First-principles data

With r²SCAN+rVV10, we obtain for an SnS-type monolayer of SnS (at +4% strain along the zigzag axis with the other axis held, in a form with no polar shift, on the polar form's lattice) (remark: not checked against measurements) an energy relative to the polar phase of 132.31 meV per 4-atom cell.